Formula	Space group	Case	Theory	Remark	Result
fluorinated α-Al2O3(0001), with 10.2 F per nm²	-	reaction Al* + PMe3(g) → Al(PMe3)* at a top Al atom (originally bonded to 3 F and 3 O), in a rebuilt form of the surface, 1.37 nm² cell	ωB97M-V//r2SCAN+rVV10	not checked against measurements; a state may be metastable; the starting site has a lower form; the surface has many rebuilt forms, and lower ones may exist	reaction energy of the ligand's uptake -2.12 eV
zinc indium gallium oxide (ZnInGaO<sub>4</sub>)	R3m	P-for-In substitution, modeled as ordered, net charge +2 per defect, ignoring phonon scattering by free carriers, mean over all directions	PBEsol (partly with r2SCAN force constants) + T-matrix and Boltzmann transport	the same calculation in r2SCAN missed its lab check on dopants that give free carriers; the defect's scattering is probably a little low; the real, disordered material conducts heat much less well	threshold defect concentration (lowering the lattice thermal conductivity at 300 K by 10%) 4.2e+19 cm⁻³; threshold defect concentration (lowering the lattice thermal conductivity at 300 K by 50%) 8.1e+20 cm⁻³
NH<sub>2</sub> on Mo(321)	-	1.11 nm² surface supercell	rev-vdW-DF2	-	work function (12.6 per nm²) 2.30 eV; mean Bader charge per adsorbate (12.6 per nm²) -0.54 e; work function (16.2 per nm²) 2.12 eV; mean Bader charge per adsorbate (16.2 per nm²) -0.54 e
HCHO adsorbed on bare Si(100), with buckled dimers (p(2×2))	-	coverage 0.85 per nm², intact	ωB97M-V//r2SCAN+rVV10	the same calculation in r2SCAN+rVV10 missed its lab check	adsorption energy (negative if bound) -2.71 eV
hydroxylated (101) surface of α-cristobalite SiO<sub>2</sub>, 4.9 OH nm⁻², all single silanols	-	reaction O-AlMe2* + H → O-AlMe* + CH4 (ligand's removal by a hydrogen atom; following O-H* + AlMe3 → O-AlMe2* + CH4; the grafted Al is bonded to one O and one OH of the surface), surface cell area 1.63 nm²	RPBE//r2SCAN+rVV10	not checked against measurements	adsorption energy before reaction (negative if bound) 0.06 eV; reaction energy (from the separated reactants to the separated products) -1.25 eV; reaction energy (from the separated reactants to the adsorbed products, before desorption) -1.17 eV; desorption energy of the gaseous product -0.08 eV
amorphous ternary oxide containing indium and gallium in a mole ratio of 1 to 2	-	In atom (neighbours O at 2.03, 2.04, 2.20, 2.22 and 2.30 Å; H at 2.19 Å; nearest metal Ga at 3.07 Å; 2.19 Å from the defect) at an O vacancy holding two H (charge +1; as two H on metals; the missing O was bonded to 1 In and 2 Ga; nearest metals Ga at 1.8 Å, In at 2.4 Å, In at 3.1 Å, Ga at 3.3 Å and Ga at 3.4 Å)	LAK on r2SCAN geometries	a learned potential made the glass; the isotropic part lacks core polarization; this form is never the stable one in HSE06	isotropic ¹¹⁵In hyperfine coupling -102 MHz; principal ¹¹⁵In hyperfine value (smallest in size) -88.0 MHz; principal ¹¹⁵In hyperfine value (middle in size) -104 MHz; principal ¹¹⁵In hyperfine value (largest in size) -115 MHz
gas-phase dissociative electron attachment e⁻ + MoCp2Me → MoCp2⁻ + CH3	-	-	r2SCAN-D4//ωB97X-D3(BJ)	not checked against measurements	thermochemical threshold energy at 0 K 1.17 eV
gaseous Co(CO)(NO)(OH2)⁺	-	doublet, cation of: aqua(carbonyl)(nitrosyl)cobalt	ωB97X-D3(BJ)	-	Co-C distance 1.944 Å; Co-N distance 1.757 Å; Co-O distance (center to ligand) 2.042 Å; C-Co-N angle 123 degrees; C-Co-O angle 102 degrees; N-Co-O angle 135 degrees